PBEsol+D3(BJ) gives neutral interstitial fluorine (F_i) in Na5HCl4 in #139 (30-atom cell) a calculated widest gap near the Fermi level of 4.532 eV and a calculated gap between filled and empty levels of 0.000 eV.
DFT-PBEsol gives ordered Mg0.5Cd0.5Te0.25Se0.75 in #5 a hole mass (harmonic mean over directions) of 0.325 m_e, a shear modulus (Hill average) of 14.35 GPa, a Young's modulus (Hill average) of 39.02 GPa, a highest zone-centre vibration of the computed cell of 282.5 cm⁻¹, an energy of mixing from MgCdSe2 and MgCdTe2 in the I-42d structure of 7.935 meV/atom and a Poisson's ratio (Hill average) of 0.359.